Calculated properties

Within r2SCAN+rVV10 with HSE06 band edges, the Pm3̄m KNiF₃(100)/R3̄m LiCoO₂(101̄4) interface is found to have a valence offset (film less substrate) of -1.53 eV and a conduction offset (film less substrate) of 0.47 eV. the Fm3̄m PbS(100)/P6₃/mmc BN(0001) interface was studied in r2SCAN+rVV10 with HSE06 band edges, where its valence offset (film less substrate) equals 2.37 eV. Within r2SCAN+rVV10 with HSE06 band edges, P4/nmm SnO(001) on R-3m CaGa2As2(10-14) is found to have a valence offset (film less substrate) of -0.94 eV and a conduction offset (film less substrate) of -1.10 eV. Within r2SCAN+rVV10 with dielectric-dependent hybrid r2SCAN band edges, the F4̄3m GaP(100)/P4̄m2 InGaP₂(001) [zincblende (100)] interface, coincidence cell 3 (remark: not checked against measurements) is found to have a valence offset (film less substrate) of -0.12 eV and a conduction offset (film less substrate) of 0.29 eV.